Computed values

With r2SCAN with semicore states, we obtain for an In atom (bonded to 5 O at 2.06 to 2.20 Å) in amorphous InGaZnO4 (cooled at 3 K/ps) (defect-free, quenched sample 3) (remark: such values missed their lab check, which had only other elements; a learned potential made the glass) a quadrupole coupling C_Q of ¹¹⁵In of -276 MHz.